Computed values

Formula  Space group  Method  Remark  Result
Ba2CuO3  Immm  HSE06  without scattering by spins  BTE-calculated a-axis lattice thermal conductivity κL at T = 300 K at the HSE06 level 4.76 W/m-K; b-axis lattice thermal conductivity at 300 K (HSE06, phonon BTE) 6.00 W/m-K; c-axis lattice thermal conductivity at 300 K from the Boltzmann transport equation with HSE06 4.99 W/m-K; mean phonon thermal conductivity κph at 300 K for isotopically pure material (Boltzmann transport, HSE06) 5.27 W/m-K; κL along the highest-κL direction (BTE, HSE06, 300 K) 6.00 W/m-K
Cs3KHf2O6  P-1  HSE06  -  BTE-calculated a-axis lattice thermal conductivity κL at T = 300 K at the HSE06 level 0.59 W/m-K; b-axis lattice thermal conductivity at 300 K (HSE06, phonon BTE) 0.59 W/m-K; c-axis lattice thermal conductivity at 300 K from the Boltzmann transport equation with HSE06 1.49 W/m-K; phonon mean free path at 50% cumulative lattice thermal conductivity at 300 K (BTE, HSE06) 2.1 nm; mean phonon thermal conductivity κph at 300 K for isotopically pure material (Boltzmann transport, HSE06) 0.90 W/m-K; HSE06-BTE ratio of four-phonon to total scattering for heat-conducting modes at T = 300 K 17.0 %